First-principles data

Q: What does rev-vdW-DF2 give for the reaction Co(acac)2* → Co(acac)* + acac* on Si-terminated CoSi2(111) precovered with 5.4 Cl per nm² (1.49 nm² cell, acac: acetylacetonate) (remark: a lower path may have been missed; DFT didn't follow the whole path)?
A: The stretched Co-O bond length in the TS geometry (bond breaking) is 2.15 angstrom, the magnitude of the imaginary vibrational wavenumber at the saddle point, slab kept rigid is 68 cm-1, the net charge on the adsorbate at the saddle point (Bader partitioning) is -0.96 e and the ZPE correction to the forward barrier is -0.05 eV.